Calculated properties

r²SCAN gives ZrO2 in space group Pca2₁ (No. 29) ((101) film, -1% biaxial strain, single domain, axis 1 = long axis, axis 3 ∥ P (fluorite reference)) (remark: not checked against measurements) an elastic constant C44 of 90 GPa, an elastic constant C55 of 89 GPa and an elastic constant C66 of 129 GPa. rev-vdW-DF2 on r2SCAN+rVV10 geometries predicts that the reaction Si-N + H2O → Si-OH + H-N of one molecule with one Si-N bond in hydrogenated a-SiCN containing 39 atom % H (Si36N22C28H54 supercell) (attack on Si bonded to 1 H and 3 N, at one 1.75 Å bond chosen for a low-energy TS, the leaving N linking 3 Si with angles of 113° and 122° to that bond) (remark: not checked against measurements; the glass is a bond-switching model) has an energy of the molecule beside the bond before it reacts (relative to the free gas and the empty glass) of -0.34 eV. rev-vdW-DF2 predicts that the reaction TiCpCl3(g) + 12 Al(CH3)2Cl(g) → Al3Ti(s) + 6 Al(CH3)Cl2(g) + 3 AlCl(g) + 5/2 C2H2(g) + 18 CH3(g) (remark: this method missed its lab check, putting depositions too far uphill) has an electronic reaction energy of 43.01 eV, a reaction free energy with each gas at 1 bar (200 °C) of 30.48 eV, a reaction free energy with each gas at 1 bar (300 °C) of 28.27 eV and a reaction free energy with each gas at 1 bar (400 °C) of 26.08 eV. PBEsol ΔSCF on r2SCAN+rVV10 geometries predicts that a surface C atom (bonded to 4 Si, and to Ru of the adsorbate; 0.6 Å below the adsorbate-free surface's top heavy atom) beside reacted RuO4 (split into ORu (on C and Si) and 3 × OH (with H from the slab, on Si)) on Si-face 4H-SiC(0001) with 1 ML of H in on-top sites (θ = 1.02 nm⁻²) (remark: its lab check passed, but had no case like this; other products may be lower) has a core-level C 1s binding energy (from the vacuum level of the adsorbate-free surface, calibrated to one measured line) of 288.45 eV and a core-level C 1s binding-energy shift (relative to the substrate's own line) of 0.29 eV. r²SCAN predicts that an O atom (bonded to 3 In and 1 Zn; 2.65 Å from the defect) at interstitial H (charge +1; as a hydroxyl; nearest metals Zn at 2.2 Å, In at 2.5 Å, In at 2.6 Å, Ga at 2.6 Å and In at 2.7 Å) in amorphous form of InGaZnO4 (remark: such values missed their lab check; a learned potential made the glass) has a quadrupole coupling C_Q of ¹⁷O of -1.81 MHz and a field-gradient asymmetry η of 0.87. r2SCAN+rVV10 gives a lone Co adatom on the In-alloyed Ta(110) surface, with In in 25% of top-layer sites (remark: functionals disagree on its spin; the added element's arrangement is assumed) a distance to the nearest Ta atom (at its lowest site) of 2.44 Å, a height above the clean surface's outermost atom (at its lowest site) of 1.22 Å, a Bader charge (at its lowest site) of -0.55 e and a magnitude of its Hirshfeld spin moment (at its lowest site) of 1.65 μB. ωB97M-V//ωB97X-D3(BJ) gives the gas-phase dissociation ZnCl(NC4H8)⁻ → ZnCl⁻ + NC4H8 (ligand: pyrrolidino) (remark: not checked against measurements) a dissociation energy at 0 K of 1.21 eV. rev-vdW-DF2 predicts that CH3C/Ru(10-11) (slab area 0.93 × 10⁻¹⁴ cm² per cell) has a work function (5.4 per nm²) of 3.99 eV, a mean Bader charge per adsorbate (5.4 per nm²) of -0.51 e, a work function (6.5 per nm²) of 3.89 eV, a mean Bader charge per adsorbate (6.5 per nm²) of -0.49 e, a work function (7.6 per nm²) of 3.81 eV and a mean Bader charge per adsorbate (7.6 per nm²) of -0.48 e. rev-vdW-DF2 gives a 0°-aligned H-MoTe2 homobilayer with the top layer's anions over the bottom layer's cations (AbA BcB) (at 4 GPa vertical pressure, sites listed from the bottom up, capitals for anions) (remark: not checked against measurements; sensitive to the choice of valence shells) an interlayer spacing between the facing atomic planes of 3.047 Å. r2SCAN-D4//ωB97X-D3(BJ) gives the gas-phase reaction MoO2Br2 + Si(OSiH3)3 → MoO2Br + SiBr(OSiH3)3 (second reactant: a molecular model of an E′ centre, which is a threefold Si with an unpaired electron; surface modeled: silica) (remark: not checked against measurements; the pair has a much lower bound form, so the molecule may stay on the site instead) a reaction enthalpy at 298 K of -46.6 kJ/mol. scalar-relativistic LDA predicts that a neutral Mo atom interacting with a neutral Lu atom in vacuum (lowest state identified, atoms colliding head-on, vs. initial relative kinetic energy) (remark: not checked against measurements) has a distance of closest approach (at 1000 eV) of 0.698 Å and a distance of closest approach (at 3000 eV) of 0.517 Å. r²SCAN predicts that the anion-centered coherent twin boundary (CTB) on (111) in TiC (titanium carbide) in Fm-3m (remark: not checked against measurements) has a fault energy of 1702 mJ/m².